At the DFT-HSE06 level, NiPtFe2N (space group P4/mmm, tetragonal) (15 GPa) shows a density of states within about 0.2 eV of the Fermi level of 0.257 states/eV per atom, a spin polarisation near the Fermi level of -48.77 % and a largest spin moment on one atom of 3.052 μB.
At the SOGGA11-X level, IrLiCs2O6 (space group Fm-3m, cubic) shows a calculated band gap of 3.14 eV.
According to DFT-PBEsol, Co2W (space group C2/m, monoclinic) (using the TaCo2 cell parameters) has a density of states within about 0.2 eV of the Fermi level of 1.189 states/eV per atom, a spin polarisation near the Fermi level of 1.16 %, a shear modulus (Hill average) of 100.7 GPa, a Young's modulus (Hill average) of 265.4 GPa, a largest spin moment on one atom of 0.133 μB and a Poisson's ratio (Hill average) of 0.317.
According to DSH+SOC, Cs2CaZn2S4 (space group C2/m) (+2% uniaxial strain along [010], other dimensions held) has a calculated band gap of 4.46 eV.
According to HSE06+D3(BJ), ZrW2S5Te (space group P3m1, trigonal) (remark: doubtful: it includes the strain energy of another functional's geometry) has an energy of formation of -0.97 eV/atom.
At the DFT-r2SCAN level, Cd2Ag3PO6 (space group C2/m, monoclinic) shows an energy of formation of -1.08 eV/atom.
According to DFT-HSE06, KNaCdSnS4 (space group I-4) (+2.25% shear strain between [100] and [001]) has a mean distance to the nearest neighbour of 2.561 Å, a shortest distance from Na to its first shell of neighbours of 2.795 Å and a longest distance from Na to its first shell of neighbours of 2.808 Å.
According to LAK, Fe2MnMgN (space group P4/mmm, tetragonal) (remark: doubtful: it relaxed to a cell whose proportions differ from the given one's by over 8%) has a density of states within about 0.2 eV of the Fermi level of 0.416 states/eV per atom, a spin polarisation near the Fermi level of -73.94 % and a largest spin moment on one atom of 3.536 μB.
At the DFT-r2SCAN level, PtPd2Yb (space group P4/mmm, tetragonal) (remark: doubtful) shows a lattice constant c of 4.017 Å, a mean distance to the nearest neighbour of 2.871 Å and a shortest distance from Yb to its first shell of neighbours of 2.871 Å.
According to DFT-PBEsol, Nb2Co4Al3 (space group P-3m1) has a bulk modulus of 185 GPa.
At the vdW-DF2 level, Rh2O3(II)-type ferric oxide shows a density of states within about 0.4 eV of the Fermi level of 1.255 states/eV per atom, a spin polarisation near the Fermi level of -22.27 % and a largest spin moment on one atom of 3.487 μB. Experimentally, Fe2O3 (hematite, R-3c) has an ordered moment of 4.9 μB (for Fe, bulk).
At the DFT-PBEsol level, SrNiIn (space group Pnma) shows an elastic Debye temperature of 224.3 K.
According to DFT-HSE06, MoPt12 (space group Im-3) (remark: doubtful: it includes the strain energy of another functional's geometry) has an energy of formation of -0.06 eV/atom.
According to DFT-r2SCAN, Cd2AgMgTe4 (space group Ama2, orthorhombic) has a density of states within about 0.4 eV of the Fermi level of 0.463 states/eV per atom, a shear modulus (Hill average) of 9.14 GPa, a Young's modulus (Hill average) of 25.46 GPa, a Poisson's ratio (Hill average) of 0.393, a longitudinal speed of sound in a polycrystal of 3.128 km/s and a transverse speed of sound in a polycrystal of 1.312 km/s.
At the DFT-HSE06 level, Mg2Be4SeTe5 (space group Cm, monoclinic) shows a calculated smallest direct gap of 3.017 eV.
According to optB88-vdW, AlW2Nb (space group I41/amd, tetragonal) has a density of states within about 0.4 eV of the Fermi level of 0.855 states/eV per atom.
According to GFN1-xTB (tight binding), V2TiHfN4 (space group Pmm2, orthorhombic) has a volume of 8.6 Å³/atom.
At the HSE06+BSE level, C2H3P (space group Cmc21) (at 1.5 GPa) shows a binding energy of the lowest direct exciton of 1.831 eV.
At the rSCAN level, SrBiFeNbO6 (space group R3) shows a largest spin moment on one atom of 3.640 μB.
According to DFT (LDA), Sn3Mg4S7 (space group Imm2, orthorhombic) (1.5 GPa) has a calculated band gap of 0.18 eV.
At the TM level, C10H8N2S (space group P-1, triclinic) (1.5 GPa) shows a hole mass (harmonic mean over directions) of 2.951 m_e.
At the PET-OMat-S (machine-learned potential) level, SmFeGe (space group P4/nmm) (remark: without LO-TO splitting) shows a top optical phonon of 253 cm-1.
At the DFT-r2SCAN level, Pd3In2Sn3 (space group R-3m) shows an energy of formation of -0.14 eV/atom.
According to DFT (LDA), Ti2RhAl5 (space group C2/m) has an energy of formation of -0.41 eV/atom.